First-principles data

Task: estimate the r2SCAN+rVV10 with HSE06 band edges result for a lead(111) (Fm-3m) contact on Cu3AsS4(010) (Pmn2_1) (remark: this method failed a lab check: a barrier's change between two metals on one substrate).
Answer: electron barrier 0.290 eV and hole barrier 0.680 eV

Q: What does r2SCAN+rVV10 give for Ca2AsI(10-14) (R-3m) on CdZnTe2(001) (P-4m2) [zincblende (100)]?
A: The work of separation is 0.887 J/m², the shortest distance across is 2.44 Å and the interface dipole is -1.26 eV.

Q: What does r2SCAN+rVV10 with HSE06 band edges give for tin(100) on top of magnesium aluminate (001)?
A: The electron barrier is 3.40 eV.

Q: What does r2SCAN with hybrid band edges give for a 4H-SiC channel with an amorphous Hf0.5Sc0.5O1.27N0.32 dielectric (remark: a learned potential made the glass; this method failed a lab check: barrier for electrons)?
A: The electron barrier is 0.222 eV.

Q: What does r2SCAN+rVV10 give for Fm-3m Cu(100) on Pca21 ZrO2(100)?
A: The shortest distance across is 2.01 Å and the interface dipole is 0.169 eV.

Task: estimate the r2SCAN+rVV10 result for sodium(110) (Im-3m) on trimolybdenum silicide (110) (Pm-3n).
Answer: work of separation 1.43 J/m², shortest distance across 3.07 Å and contact potential -1.03 eV

Q: What does r2SCAN+rVV10 give for cesium hydride (111) (Fm-3m) on calcium fluoride (111) (Fm-3m)?
A: The work of separation is 0.110 J/m², the shortest distance across is 3.24 Å and the interface dipole is 0.0999 eV.

Q: What does r2SCAN+rVV10 with HSE06 band edges give for an arsenic triselenide (010) (P2_1/c)/tungsten diselenide (0001) (P6_3/mmc) stack, coincidence cell 2?
A: The valence offset (film less substrate) is -0.494 eV and the conduction offset (film less substrate) is 0.0556 eV.

Task: estimate the DFT (r2SCAN) result for the (0001) surface of Hf5Ge3 (space group P63/mcm).
Answer: work function 3.45 eV

Task: estimate the r2SCAN+rVV10 with HSE06 band edges result for Pm-3n Nb3Te(100) on Fm-3m LaN(100) (remark: this method failed a lab check: a barrier's change between two metals on one substrate).
Answer: electron barrier -0.385 eV and hole barrier 1.03 eV

Task: estimate the r2SCAN+rVV10 with HSE06 band edges result for a BaMg2Bi2(10-11) (P-3m1)/sodium phosphide (10-11) (P6_3/mmc) stack, coincidence cell 3.
Answer: valence offset (film less substrate) 0.653 eV and conduction offset (film less substrate) 0.0660 eV

Task: estimate the r2SCAN+rVV10 with HSE06 band edges result for a barium oxide (100) (Fm-3m)/strontium bismuth tantalate (100) (Cmc2_1) stack.
Answer: valence offset (film less substrate) 1.03 eV and conduction offset (film less substrate) 0.520 eV

Task: estimate the r2SCAN+rVV10 result for platinum(111) on top of yttrium fluoride (010) (remark: this method failed a lab check: a work of adhesion's change between two substrates).
Answer: work of separation 0.450 J/m², work of adhesion (at most twice the metal's surface energy) 0.450 J/m² and contact angle 142 degrees

Task: estimate the HSE06 + spin-orbit coupling result for the Al0.125In0.875As/Ga0.9375Al0.0625Sb heterojunction, pseudomorphic on Al0.125In0.875As(110).
Answer: electron barrier from the first layer into the second 0.868 eV, hole barrier from the first layer into the second -0.738 eV, computed first layer's gap 0.566 eV and computed second layer's gap 0.696 eV

Q: What does r2SCAN+rVV10 give for Ti5Te4(110) (I4/m) on sodium iodide (100) (Fm-3m) (remark: this method failed a lab check: work of separation)?
A: The work of separation is 0.246 J/m².

Task: estimate the r2SCAN+rVV10 with HSE06 band edges result for a magnesium titanate (01-12) (R-3)/zinc oxide (11-20) (P6_3mc) stack.
Answer: valence offset (film less substrate) -0.849 eV and conduction offset (film less substrate) 1.90 eV

Q: What does r2SCAN+rVV10 give for nickel(001) on top of β-gallia-type alumina(100) (remark: this method failed a lab check: a work of adhesion's change between two substrates)?
A: The work of separation is 0.910 J/m², the work of adhesion (at most twice the metal's surface energy) is 0.907 J/m² and the contact angle is 134 degrees.
In the lab, Ni on Al2O3 (α) shows a work of adhesion of 0.645 J/m² (solid metal, hydrogen atmosphere, high temperature, contact angle).

Task: estimate the r2SCAN+rVV10 with HSE06 band edges result for nickel(111) on top of SrO-terminated strontium titanate (001).
Answer: electron barrier 0.946 eV

Q: What does HSE06 + spin-orbit coupling give for the Ga0.75In0.25As/Al0.125Ga0.875As0.9375P0.0625 heterojunction, pseudomorphic on GaAs(001)?
A: The electron barrier from the first layer into the second is 0.340 eV, the hole barrier from the first layer into the second is 0.201 eV, the computed first layer's gap is 0.950 eV and the computed second layer's gap is 1.49 eV.

Task: estimate the r2SCAN+rVV10 with HSE06 band edges result for a cobalt monogermanide (100) (C2/m) contact on germanium dioxide (110) (P4_2/mnm) (remark: this method failed a lab check: a barrier's change between two metals on one substrate).
Answer: electron barrier 0.192 eV and hole barrier 3.56 eV

Task: estimate the HSE06 + spin-orbit coupling result for GaAs/GaAs0.375P0.625 on GaAs(001).
Answer: electron barrier from the first layer into the second 0.215 eV, hole barrier from the first layer into the second 0.162 eV, computed first layer's gap 1.30 eV and computed second layer's gap 1.68 eV

Task: estimate the r2SCAN+rVV10 with HSE06 band edges result for Cmcm BaPdS2(110) on P63/mmc BN(0001), fit 2.
Answer: valence offset (film less substrate) 2.54 eV and conduction offset (film less substrate) -1.77 eV

Task: estimate the r2SCAN+rVV10 result for titanium(0001) (P6_3/mmc) on zirconium molybdate (20-1) (C2/c).
Answer: shortest distance across 1.93 Å and interface dipole -0.789 eV

Task: estimate the r2SCAN+rVV10 result for niobium pentoxide (100) (C2/c) on cadmium diarsenide (100) (I4_122), coincidence cell 2.
Answer: work of separation 0.499 J/m², shortest distance across 2.31 Å and interface dipole 0.659 eV

Task: estimate the r2SCAN+rVV10 result for nickel arsenide (10-10) (P6_3/mmc) on Ba2ZnAs2(010) (Ibam).
Answer: shortest distance across 3.10 Å and interface dipole 2.20 eV

Task: estimate the r2SCAN+rVV10 result for niobium nitride (100) (Fm-3m) on strontium polonide (100) (Fm-3m) (remark: this method failed a lab check: work of separation).
Answer: work of separation 0.657 J/m²

Task: estimate the r2SCAN+rVV10 with HSE06 band edges result for a cadmium sulfide (110) (F-43m)/silver cobalt oxide (10-10) (P6_3/mmc) stack.
Answer: valence offset (film less substrate) -0.239 eV and conduction offset (film less substrate) -0.924 eV

Task: estimate the r2SCAN+rVV10 result for Mo3Te4(01-12) (R-3) on nickel germanide (001) (Pnma).
Answer: work of separation 0.929 J/m², shortest distance across 2.40 Å and contact potential 0.545 eV

Task: estimate the r2SCAN+rVV10 result for indium(101) (I4/mmm) on MnPd(001) (P4/mmm).
Answer: work of separation 2.66 J/m², shortest distance across 2.70 Å and contact potential -0.596 eV

Q: What does r2SCAN+rVV10 give for trimolybdenum silicide (110) (Pm-3n) on Ca3SiO(100) (Pnma) (remark: this method failed a lab check: work of separation)?
A: The work of separation is 2.28 J/m².

Q: What does r2SCAN+rVV10 give for B13C2(01-12) (R-3m) on bismuth ferrite (11-20) (R3c) (remark: this method failed a lab check: work of separation)?
A: The work of separation is 3.65 J/m².

Task: estimate the DFT (r2SCAN) result for molybdenum disilicide/boron arsenide (001).
Answer: interface energy 1.42 J/m²